DFT results

## Si-terminated NiSi2(111) surface with one Si atom at 1.4 Å depth replaced by Sb
r²SCAN+rVV10 on rescaled rev-vdW-DF2 geometries results
remark: the same calculation in rev-vdW-DF2 missed its lab check on pure metals; metastable, as the impurity lies lower away from the site
substitution energy (Sb taken from gaseous SbH3 minus 3/2 H2, Si returned to solid Si): 0.73 eV
segregation energy (from the like site 4.6 Å deep, negative if this site is favored): -0.01 eV